{"formula": "orthorhombic Ba5In4Te4S7", "sg": "Imm2", "xc": "r²SCAN's bands fitted to HSE06's (with spin-orbit coupling)", "HSE06+SOC band gap of the bands used [eV]": 1.95}
{"formula": "tetragonal CuZn2GaTe4", "sg": "I-42m", "xc": "r²SCAN's bands fitted to HSE06's (with spin-orbit coupling)", "HSE06+SOC band gap of the bands used [eV]": 1.54}
{"formula": "Bi2Se3", "sg": "Pnma", "xc": "r²SCAN's bands fitted to HSE06's (with spin-orbit coupling)", "HSE06+SOC band gap of the bands used [eV]": 0.91}
{"formula": "orthorhombic CuCdAlTe3", "sg": "C2221", "case": "temperature: 600, bands: hse06, carriers: electrons, doping: 19", "xc": "r²SCAN's bands fitted to HSE06's (with spin-orbit coupling)", "HSE06+SOC band gap of the bands used [eV]": 1.65}
{"formula": "triclinic GaS2", "sg": "P-1", "xc": "r²SCAN's bands fitted to HSE06's (with spin-orbit coupling)", "HSE06+SOC band gap of the bands used [eV]": 2.15}
{"formula": "monoclinic ZnBeGe2N4", "sg": "Pc", "case": "temperature: 900, bands: hse06, carriers: electrons, doping: 19", "xc": "r²SCAN's bands fitted to HSE06's (with spin-orbit coupling)", "HSE06+SOC band gap of the bands used [eV]": 3.99}
{"formula": "trigonal barium zincate", "sg": "P3121", "xc": "r²SCAN's bands fitted to HSE06's (with spin-orbit coupling)", "HSE06+SOC band gap of the bands used [eV]": 3.94}
{"formula": "tetragonal Ag2MgSiS4", "sg": "I-42m", "xc": "r²SCAN's bands fitted to HSE06's (with spin-orbit coupling)", "HSE06+SOC band gap of the bands used [eV]": 2.63}
{"formula": "Sn2P2Se6", "sg": "P21/c", "xc": "r²SCAN's bands fitted to HSE06's (with spin-orbit coupling)", "HSE06+SOC band gap of the bands used [eV]": 1.67}
{"formula": "orthorhombic Zn4SeS3", "sg": "Pmm2", "case": "temperature: 600, bands: hse06, carriers: holes, doping: 19", "xc": "r²SCAN's bands fitted to HSE06's (with spin-orbit coupling)", "HSE06+SOC band gap of the bands used [eV]": 2.97}
{"formula": "monoclinic Ag2In2SeS3", "sg": "C2", "xc": "r²SCAN's bands fitted to HSE06's (with spin-orbit coupling)", "HSE06+SOC band gap of the bands used [eV]": 1.36}
{"formula": "rhombohedral PbSb2Te4", "sg": "R-3m", "xc": "r²SCAN's bands fitted to HSE06's (with spin-orbit coupling)", "HSE06+SOC band gap of the bands used [eV]": 0.15}
{"formula": "tetragonal Zn2SiTe4", "sg": "I-4", "case": "temperature: 600, bands: hse06, carriers: electrons, doping: 19", "xc": "r²SCAN's bands fitted to HSE06's (with spin-orbit coupling)", "HSE06+SOC band gap of the bands used [eV]": 1.43}
{"formula": "orthorhombic Zn3Te2Se", "sg": "Imm2", "case": "temperature: 900, bands: hse06, carriers: holes, doping: 19", "xc": "r²SCAN's bands fitted to HSE06's (with spin-orbit coupling)", "HSE06+SOC band gap of the bands used [eV]": 1.91}
{"formula": "hexagonal Ba3Ir(CN)3", "sg": "P63/m", "xc": "r²SCAN's bands fitted to HSE06's (with spin-orbit coupling)", "HSE06+SOC band gap of the bands used [eV]": 1.15}
{"formula": "byströmite (magnesium antimonate)", "xc": "r²SCAN's bands fitted to HSE06's (with spin-orbit coupling)", "HSE06+SOC band gap of the bands used [eV]": 3.31}